First-principles data

compound  case  method  remark  log10 of the reactive sticking probability at 300 °C, assuming no blocking by the layer
the reaction MoH2Cp2* → MoHCp2* + H* on Mo(110) precovered with 11.4 O per nm²  1.75 nm² cell  harmonic transition-state theory on r²SCAN+rVV10//rev-vdW-DF2  the same calculation in rev-vdW-DF2 missed its lab check on clean surfaces' barriers; the layer has a lower arrangement that the search missed; the barrier may be far too high, as the path may not begin at the reactant's lowest pose; the layer rearranges into a higher form than its reference, and a lower one may exist; only an estimate, as no saddle converged; may be too fast, as any rise to the separated fragments isn't counted  0.0
N<sub>2</sub>H<sub>4</sub>* dissociation to 2 NH<sub>2</sub>* on Ru(10-15) with 1.8 ethylcyclopentadienyl (EtCp) per nm²  surface cell area 1.69 nm²  harmonic transition-state theory on r²SCAN+rVV10//rev-vdW-DF2  the same calculation in rev-vdW-DF2 missed its lab check on clean surfaces' barriers; any barrier to entering the layer is left out  0.0